DFT results

r2SCAN meta-GGA predicts that Ba2 O4 Sc1 (I4/mmm) has a unit-cell edge length a of 4.162 Å, a unit cell dimension c of 13.35 Å, a density of 5.510 g/cm^3, an average distance from each atom to its closest neighbor of 2.253 Å and a minimum nearest-neighbour distance of 2.081 Å.
r2SCAN meta-GGA gives Hf1 Pd4 Ti1 (Cmmm) a formation energy from the elements of -0.74 eV per atom.